DFT results

With transition-state theory on r2SCAN+rVV10, we obtain for the reaction CHO2* + H2 → HCOOH + H* at a full inhibitor layer of HCOOH (bound by HCOOH → CHO2* + ½ H2; 7.4 per nm²) on clean tungsten (110) surface (1.48 nm² cell, gas at 10 Pa) (remark: this method missed its lab check on layers' densities and losses; a higher saddle may lie on the way; the loss may only thin the layer) a log10 of the site-normalized net reaction rate in s⁻¹ at 150 °C, with competing channels neglected of -15.6, a log10 of the site-normalized net reaction rate in s⁻¹ at 250 °C, with competing channels neglected of -11.1, a log10 of the site-normalized net reaction rate in s⁻¹ at 350 °C, with competing channels neglected of -8.1 and a log10 of the site-normalized net reaction rate in s⁻¹ at 450 °C, with competing channels neglected of -6.0. With r2SCAN+rVV10, we obtain for the reaction HfCl4 → HfCl3* + Cl* at a full inhibitor layer of butanethiol (bound by BuSH → C4H9S* + ½ H2; 5.0 per nm²), less one molecule per cell, on Mo(110), with half a layer of O in threefold hollows (2×1) (1.82 nm² cell) (remark: not checked against measurements; the inhibitors move aside, over an unknown barrier; the reference layer relaxed to a lower form) a reaction energy with the products still adsorbed, referenced to the separated reactants of -1.01 eV.